1. Zn$_2$AlO$_2$N (space group Cmc2$_1$): DFT (r2SCAN) average QTAIM charge of Zn 1.22 e, average QTAIM charge of Al 2.52 e, average QTAIM charge of O -1.46 e, average QTAIM charge of N -2.05 e
2. KCeP$_2$S$_6$ (space group P2$_1$/c): DFT (r2SCAN) heat of formation -1.17 eV per atom